DFT results

ωB97M-V//ωB97X-D3(BJ) gives gaseous TaHF (name: fluorohydridotantalum) (remark: a ground state's spin is unsure) a ΔE for cation relaxation from the neutral equilibrium structure of -0.41 eV and a change in anion energy upon geometry optimization from the neutral structure of -0.04 eV.

ωB97M-V//ωB97X-D3(BJ) predicts that gaseous disilazane has a ΔE for cation relaxation from the neutral equilibrium structure of -0.47 eV.

ωB97M-V//ωB97X-D3(BJ) predicts that gaseous LuBr3 (name: lutetium tribromide) has a ΔE for cation relaxation from the neutral equilibrium structure of -0.71 eV and a change in anion energy upon geometry optimization from the neutral structure of -0.11 eV.

ωB97M-V//ωB97X-D3(BJ) predicts that gaseous InMe(NHtBu) (name: (tert-butylamido)(methyl)indium) has a ΔE for cation relaxation from the neutral equilibrium structure of -1.18 eV and a change in anion energy upon geometry optimization from the neutral structure of -0.53 eV.

ωB97M-V//ωB97X-D3(BJ) gives gaseous WF5(SMe) (name: pentafluoro(methanethiolato)tungsten) a ΔE for cation relaxation from the neutral equilibrium structure of -0.91 eV and a change in anion energy upon geometry optimization from the neutral structure of -0.50 eV.

ωB97M-V//ωB97X-D3(BJ) predicts that gaseous CHF2I (name: difluoroiodomethane) has a ΔE for cation relaxation from the neutral equilibrium structure of -0.26 eV.

ωB97M-V//ωB97X-D3(BJ) gives gaseous TeCl(OEt) (name: chloro(ethoxo)tellurium) a ΔE for cation relaxation from the neutral equilibrium structure of -0.26 eV and a change in anion energy upon geometry optimization from the neutral structure of -1.40 eV.

ωB97M-V//ωB97X-D3(BJ) gives gaseous BCl2(NMe2) (name: dichloro(dimethylamino)borane) a ΔE for cation relaxation from the neutral equilibrium structure of -0.41 eV.

ωB97M-V//ωB97X-D3(BJ) gives gaseous tBuNHNH2 (name: tert-butylhydrazine) a ΔE for cation relaxation from the neutral equilibrium structure of -1.73 eV.

ωB97M-V//ωB97X-D3(BJ) gives gaseous Se(OH)(OiPr) (name: hydroxo(isopropoxo)selenium) (remark: the ion is at best metastable) a ΔE for cation relaxation from the neutral equilibrium structure of -0.47 eV.

ωB97M-V//ωB97X-D3(BJ) predicts that gaseous SiF3(OiPr) (name: trifluoro(isopropoxy)silane) has a ΔE for cation relaxation from the neutral equilibrium structure of -0.93 eV.

ωB97M-V//ωB97X-D3(BJ) predicts that gaseous SeF3 (name: selenium trifluoride) has a ΔE for cation relaxation from the neutral equilibrium structure of -2.50 eV and a change in anion energy upon geometry optimization from the neutral structure of -0.55 eV.

ωB97M-V//ωB97X-D3(BJ) gives gaseous c-C3F6O (name: hexafluoropropylene oxide) an energy of the rearranged cation relative to the cation at the neutral geometry of -2.01 eV.

ωB97M-V//ωB97X-D3(BJ) predicts that gaseous Mg(CF3)2 (name: bis(trifluoromethyl)magnesium) has an energy of the rearranged cation relative to the cation at the neutral geometry of -1.22 eV and a change in anion energy upon geometry optimization from the neutral structure of -0.92 eV.

ωB97M-V//ωB97X-D3(BJ) predicts that gaseous GeEtCl2 (name: dichloro(ethyl)germanium) has a ΔE for cation relaxation from the neutral equilibrium structure of -1.07 eV and a change in anion energy upon geometry optimization from the neutral structure of -0.85 eV.

ωB97M-V//ωB97X-D3(BJ) predicts that gaseous GeH3(NEtMe) (name: (ethylmethylamino)germane) has a ΔE for cation relaxation from the neutral equilibrium structure of -0.62 eV.